Simulation summary

Within optB88-vdW//rev-vdW-DF2, N₂* → 2 N* on F-precovered Mo(110) (10.7 F/nm²) (slab area 1.12 × 10⁻¹⁴ cm² per cell) (remark: the same calculation in rev-vdW-DF2 missed its lab check on clean surfaces' barriers; the layer has a lower arrangement that the search missed; the layer rearranges into a higher form than its reference, and a lower one may exist; any barrier to entering the layer is left out) is found to have a transition-state energy relative to the gas-phase reactant of -0.13 eV. the reaction cyclo[CH(CH2CH3)CH2CH2CH2CH2]* → cyclo[C(CH2CH3)CH2CH2CH2CH2]* + H* on Ru(10-15) was studied in RPBE//rev-vdW-DF2, where its transition-state energy relative to the gas-phase reactant equals 0.91 eV.